Simulation summary

r²SCAN run on B₄Co₄U in P4₂/nmc finished: density ρ = 9.76 g/cm3, formation energy with respect to competing phases = 17 meV per atom, energy of cohesion = 5.80 eV per atom, electronic density of states at the Fermi level N(EF) = 0.52 per eV per atom; vs observed: density = 9.39 g/cm³ (CeCo4B4 type, X-ray diffraction)
r2SCAN+U run on FeO₇RuSr₃ in I4mm finished: density ρ = 5.59 g/cm3, formation energy with respect to competing phases = 36 meV per atom, electronic density of states at the Fermi level N(EF) = 0.08 per eV per atom
r²SCAN run on Bi₂CdMg₄Pb in R3m finished: density ρ = 6.25 g/cm3, formation energy with respect to competing phases = 41 meV per atom, energy of cohesion = 2.11 eV per atom, electronic density of states at the Fermi level N(EF) = 0.07 per eV per atom
r2SCAN+rVV10 run on CsS₃Ta in Cmc2₁ finished: density ρ = 4.94 g/cm3, formation energy with respect to competing phases = -41 meV per atom, energy of cohesion = 5.04 eV per atom
r2SCAN+rVV10 run on Ca₅Sb₂Si in Pnma finished: density ρ = 3.27 g/cm3, formation energy with respect to competing phases = 9 meV per atom, energy of cohesion = 3.68 eV per atom
r²SCAN run on Fe₅Li₃O₈ in P1 finished: density ρ = 4.04 g/cm3, formation energy with respect to competing phases = 48 meV per atom, energy of cohesion = 4.93 eV per atom
r²SCAN run on FLa₂NO₂ in P1̄ finished: density ρ = 5.64 g/cm3, energy of cohesion = 6.39 eV per atom
r²SCAN run on Zr2TiNS2 in P63/mmc finished: density ρ = 5.69 g/cm3, formation energy with respect to competing phases = 118 meV per atom, energy of cohesion = 6.23 eV per atom, electronic density of states at the Fermi level N(EF) = 0.23 per eV per atom
r²SCAN run on FeO₅SiTi in Cc finished: density ρ = 3.86 g/cm3, formation energy with respect to competing phases = 27 meV per atom, energy of cohesion = 6.24 eV per atom
r²SCAN run on SmPt4In in F-43m finished: density ρ = 15.68 g/cm3, formation energy with respect to competing phases = -7 meV per atom, electronic density of states at the Fermi level N(EF) = 0.55 per eV per atom
r2SCAN+U run on Cs₃NiO₆ in P1̄ finished: density ρ = 4.02 g/cm3, formation energy with respect to competing phases = 5 meV per atom
r2SCAN+rVV10 run on Mn₃O₆Sb in P1 finished: density ρ = 5.65 g/cm3, formation energy with respect to competing phases = 44 meV per atom, energy of cohesion = 4.94 eV per atom
r²SCAN run on LiO₆V₃ in P2₁/c finished: density ρ = 4.57 g/cm3, formation energy with respect to competing phases = 46 meV per atom, energy of cohesion = 5.86 eV per atom, electronic density of states at the Fermi level N(EF) = 0.16 per eV per atom
r²SCAN run on CsK₂P in Fm3̄m finished: density ρ = 3.01 g/cm3, formation energy with respect to competing phases = 18 meV per atom, energy of cohesion = 1.76 eV per atom
r²SCAN run on CaS₂Yb in P4/mmm finished: density ρ = 5.15 g/cm3, formation energy with respect to competing phases = 12 meV per atom, energy of cohesion = 4.95 eV per atom, electronic density of states at the Fermi level N(EF) = 0.33 per eV per atom
r2SCAN+U+rVV10 run on Cl₆CoNiTl₂ in P4/mmm finished: density ρ = 5.43 g/cm3, formation energy with respect to competing phases = 29 meV per atom
r2SCAN+rVV10 run on 1T-SSeTi in P3m1 finished: density ρ = 4.25 g/cm3, formation energy with respect to competing phases = -3 meV per atom, energy of cohesion = 4.98 eV per atom, electronic density of states at the Fermi level N(EF) = 0.11 per eV per atom
r2SCAN+U+rVV10 run on alpha-HMnO₂ finished: density ρ = 4.19 g/cm3, formation energy with respect to competing phases = 6 meV per atom; vs observed: density = 4.144 g/cm³ (groutite)
r²SCAN run on Li3CuO3 in P42/mnm finished: density ρ = 3.29 g/cm3, formation energy with respect to competing phases = -44 meV per atom, energy of cohesion = 4.08 eV per atom; vs observed: density = 3.17 g/cm³ (Li3AuO3 type, powder)
PBE+U run on Mn₇O₈ in Fm3̄m finished: density ρ = 4.79 g/cm3
r²SCAN run on Li₂MgPb in F4̄3m finished: density ρ = 5.03 g/cm3, energy of cohesion = 2.26 eV per atom, electronic density of states at the Fermi level N(EF) = 0.084 per eV per atom
r²SCAN run on double perovskite Ba₂O₆ScTa finished: density ρ = 7.09 g/cm3, formation energy with respect to competing phases = -103 meV per atom, energy of cohesion = 6.81 eV per atom
HSE06 run on Cs₂INa in R3̄m finished: density ρ = 2.43 g/cm3, formation energy with respect to competing phases = 74 meV per atom
r2SCAN+rVV10 run on PS₃Tl₂ in P1̄ finished: density ρ = 5.52 g/cm3, energy of cohesion = 3.39 eV per atom